Calculated properties

We ran r²SCAN+D3(BJ)-ATM on CdGa4P4Se in R3m (on the lattice of CdAl4P4Se) and found that its theoretical energy band gap is 1.67 eV.

We ran LDA on monoclinic ordered Sc0.5Al0.5N in P2/m and found that its V/N is 9.5 Å³/atom.